First-principles data

interstitial O at the asymmetric 48.9° grain boundary (1 -4 0)/(-10 -2 7) (Σ51) in bcc Mo, site ranked 23 of 121 from the most stable by a learned potential, 0.81 solute atoms per nm² by r²SCAN + Landauer transport (remark: this method missed its lab check on pure metals' clean boundaries) => change in specific resistance relative to the clean grain boundary 0.023 fΩ m², specific resistance (resistance × area) 1.04 fΩ m², mean electron reflection probability for incidence from the (1 -4 0) grain 56.9 %, mean electron reflection probability for incidence from the (-10 -2 7) grain 54.7 %, G/A (Landauer) 0.5359 ×10¹⁵ S/m²
Mo dopant at a twin boundary on the (21-31) plane of hcp ruthenium, occupying Ru lattice sites, 3.21 solutes per nm² by LAK + Landauer transport (remark: the same calculation in r2SCAN missed its lab check on pure metals' clean boundaries; may not be converged) => change in specific resistance relative to the clean grain boundary 0.070 fΩ m², specific resistance (resistance × area) 0.849 fΩ m², mean electron reflectance 56.3 %, G/A (Landauer) 0.6633 ×10¹⁵ S/m²